MoSSe (Pnma) was studied in DFT-r2SCAN, where its electronic DOS in a window of about ±0.4 eV centered on the Fermi energy equals 0.397 states/eV per atom.
InNiBi (F$\bar{4}$3m) was studied in DFT-PBEsol, where its electronic DOS in a window of about ±0.4 eV centered on the Fermi energy equals 0.467 states/eV per atom and its maximum phonon frequency at Γ (simulation cell) equals 157.9 cm⁻¹.